Q: What does r2SCAN meta-GGA give for Pd2NiCr (space group P4/mmm, tetragonal)?
A: The unscreened Drude plasma energy is 4.99 eV, the minimum Drude plasma frequency over polarization directions is 4.80 eV, the −ε1/ε2 at 633 nm is 0.45, the fraction of incident sunlight absorbed by an opaque specimen is 31 %, the fraction of daylight transmitted by a 10-nm-thick film is 28 % and the hyperbolic spectral bandwidth Δ(ħω) is 0.00 eV.

Q: What does r2SCAN meta-GGA give for BiInAg6 (space group Pmm2, orthorhombic)?
A: The unscreened Drude plasma energy is 5.67 eV, the minimum Drude plasma frequency over polarization directions is 5.10 eV, the −ε1/ε2 at 633 nm is 0.80, the fraction of incident sunlight absorbed by an opaque specimen is 30 %, the fraction of daylight transmitted by a 10-nm-thick film is 24 % and the hyperbolic spectral bandwidth Δ(ħω) is 0.00 eV.

Q: What does r2SCAN meta-GGA give for PbLi3 (space group Fm-3m, cubic)?
A: The unscreened Drude plasma energy is 5.86 eV, the energy of the lowest-lying plasmon is 2.08 eV, the extent of the optically clear region above the plasmon energy is 0.57 eV, the −ε1/ε2 at 633 nm is 1.5, the fraction of incident sunlight absorbed by an opaque specimen is 35 % and the fraction of daylight transmitted by a 10-nm-thick film is 87 %.

Task: estimate the r2SCAN meta-GGA result for Zr5Sb3O (space group P63/mcm, hexagonal).
Answer: unscreened Drude plasma energy 2.44 eV, minimum Drude plasma frequency over polarization directions 1.81 eV, energy of the lowest-lying plasmon 17.21 eV, −ε1/ε2 at 633 nm 0.23, fraction of incident sunlight absorbed by an opaque specimen 43 % and fraction of daylight transmitted by a 10-nm-thick film 30 %

Q: What does r2SCAN meta-GGA give for La2Pd2Ge (space group C2/c)?
A: The unscreened Drude plasma energy is 1.58 eV, the minimum Drude plasma frequency over polarization directions is 1.08 eV, the energy of the lowest-lying plasmon is 11.99 eV, the fraction of incident sunlight absorbed by an opaque specimen is 46 %, the fraction of daylight transmitted by a 10-nm-thick film is 25 % and the hyperbolic spectral bandwidth Δ(ħω) is 0.00 eV.

Task: estimate the r2SCAN meta-GGA result for Al4Fe3Mn (space group P4/mmm, tetragonal).
Answer: unscreened Drude plasma energy 3.00 eV, minimum Drude plasma frequency over polarization directions 2.76 eV, energy of the lowest-lying plasmon 18.01 eV, fraction of incident sunlight absorbed by an opaque specimen 44 %, fraction of daylight transmitted by a 10-nm-thick film 25 % and hyperbolic spectral bandwidth Δ(ħω) 0.00 eV

Q: What does r2SCAN meta-GGA give for ZnPtRh (space group Pm, monoclinic)?
A: The unscreened Drude plasma energy is 5.73 eV, the minimum Drude plasma frequency over polarization directions is 4.79 eV, the energy of the lowest-lying plasmon is 21.93 eV, the −ε1/ε2 at 633 nm is 0.67, the fraction of incident sunlight absorbed by an opaque specimen is 29 % and the fraction of daylight transmitted by a 10-nm-thick film is 22 %.

Task: estimate the r2SCAN meta-GGA result for Fe2RhPt (space group P4/mmm).
Answer: unscreened Drude plasma energy 4.34 eV, minimum Drude plasma frequency over polarization directions 3.32 eV, energy of the lowest-lying plasmon 23.23 eV, −ε1/ε2 at 633 nm 0.04, fraction of incident sunlight absorbed by an opaque specimen 35 % and fraction of daylight transmitted by a 10-nm-thick film 9 %

Q: What does r2SCAN meta-GGA give for Pt2IrMg3 (space group Cmmm, orthorhombic)?
A: The unscreened Drude plasma energy is 5.74 eV, the minimum Drude plasma frequency over polarization directions is 5.46 eV, the energy of the lowest-lying plasmon is 16.17 eV, the −ε1/ε2 at 633 nm is 0.68, the fraction of incident sunlight absorbed by an opaque specimen is 31 % and the fraction of daylight transmitted by a 10-nm-thick film is 26 %.

Task: estimate the r2SCAN meta-GGA result for Ga2ZnPt2Sr (space group P-3m1, trigonal).
Answer: unscreened Drude plasma energy 6.33 eV, minimum Drude plasma frequency over polarization directions 2.65 eV, energy of the lowest-lying plasmon 13.63 eV, −ε1/ε2 at 633 nm 0.34, fraction of incident sunlight absorbed by an opaque specimen 34 % and fraction of daylight transmitted by a 10-nm-thick film 41 %

Task: estimate the r2SCAN meta-GGA result for ZnNiCoGe (space group F-43m, cubic).
Answer: unscreened Drude plasma energy 6.14 eV, energy of the lowest-lying plasmon 18.73 eV, fraction of incident sunlight absorbed by an opaque specimen 44 %, fraction of daylight transmitted by a 10-nm-thick film 29 % and avg. Im ε_inter for λ from 800 to 2500 nm 9.7

Q: What does r2SCAN meta-GGA give for Ga2Au2Ni3 (space group R-3m, rhombohedral)?
A: The unscreened Drude plasma energy is 5.81 eV, the minimum Drude plasma frequency over polarization directions is 5.51 eV, the energy of the lowest-lying plasmon is 13.20 eV, the −ε1/ε2 at 633 nm is 0.53, the fraction of incident sunlight absorbed by an opaque specimen is 36 % and the fraction of daylight transmitted by a 10-nm-thick film is 37 %.

Task: estimate the r2SCAN meta-GGA result for Ir6Mn2B (space group Fm-3m, cubic).
Answer: unscreened Drude plasma energy 3.98 eV, −ε1/ε2 at 633 nm 0.13, fraction of incident sunlight absorbed by an opaque specimen 34 %, fraction of daylight transmitted by a 10-nm-thick film 19 % and avg. Im ε_inter for λ from 800 to 2500 nm 62

Q: What does r2SCAN meta-GGA give for Rh2YLaGe4 (space group Immm, orthorhombic)?
A: The unscreened Drude plasma energy is 2.98 eV, the minimum Drude plasma frequency over polarization directions is 1.72 eV, the energy of the lowest-lying plasmon is 15.49 eV, the fraction of incident sunlight absorbed by an opaque specimen is 49 %, the fraction of daylight transmitted by a 10-nm-thick film is 28 % and the hyperbolic spectral bandwidth Δ(ħω) is 0.00 eV.

Q: What does r2SCAN meta-GGA give for InPt5 (space group Cmmm, orthorhombic)?
A: The unscreened Drude plasma energy is 4.62 eV, the minimum Drude plasma frequency over polarization directions is 4.07 eV, the energy of the lowest-lying plasmon is 23.75 eV, the −ε1/ε2 at 633 nm is 0.40, the fraction of incident sunlight absorbed by an opaque specimen is 31 % and the fraction of daylight transmitted by a 10-nm-thick film is 17 %.

Task: estimate the r2SCAN meta-GGA result for TaTi4C4 (space group I4/m, tetragonal).
Answer: unscreened Drude plasma energy 3.72 eV, minimum Drude plasma frequency over polarization directions 3.28 eV, energy of the lowest-lying plasmon 21.94 eV, fraction of incident sunlight absorbed by an opaque specimen 48 %, fraction of daylight transmitted by a 10-nm-thick film 26 % and hyperbolic spectral bandwidth Δ(ħω) 0.00 eV